Crystal; Symmetry; System; Functional; Remark; Result
LuY3O6; C2; lutetium vacancy defect (VLu), Wyckoff position 2a (0, 0.5, 0); r2SCAN with HSE06 band edges; -; photoluminescence linewidth at 300 K for recombination of a conduction-band electron with the defect in charge state -2 0.63 eV
Be5Te3Se2; I-4m2; Te vacancy, site 4f at 0 0.5 0.64; r2SCAN with HSE06 band edges; -; photoluminescence linewidth at 300 K for recombination of a conduction-band electron with the defect in charge state +1 0.43 eV
RbCu2VS4; Ama2; substitutional magnesium on the copper site (Mg_{Cu}), Wyckoff position 4a (0, 0, 0.26); r2SCAN with HSE06 band edges; -; photoluminescence linewidth at 300 K for recombination of a conduction-band electron with the defect in charge state +1 0.25 eV
GaVO4; C2/m; substitutional nitrogen on the oxygen site (N_{O}), 4i site at (0.14, 0, 1.0); r2SCAN with HSE06 band edges; -; photoluminescence linewidth at 300 K for recombination of a conduction-band electron with the defect in charge state 0 0.70 eV
α-HfMo2O8; -; molybdenum-on-hafnium antisite (MoHf), Wyckoff 2b, (x, y, z) = (0, 0, 0); r2SCAN+rVV10 with HSE06 band edges; -; photoluminescence linewidth at 300 K for recombination of a conduction-band electron with the defect in charge state +2 0.57 eV
red ZnP2; -; zinc vacancy defect (VZn); r2SCAN with HSE06 band edges; further charges may be stable; photoluminescence linewidth at 300 K for recombination of a conduction-band electron with the defect in charge state -1 0.21 eV
Al7BN8; Cm; interstitial C; hybrid DFT (HSE06); -; photoluminescence linewidth at 300 K for recombination of a conduction-band electron with the defect in charge state +1 0.88 eV
SrMg2N2; P-3m1; strontium-on-magnesium antisite (SrMg); r2SCAN with HSE06 band edges; -; photoluminescence linewidth at 300 K for recombination of a conduction-band electron with the defect in charge state +1 0.43 eV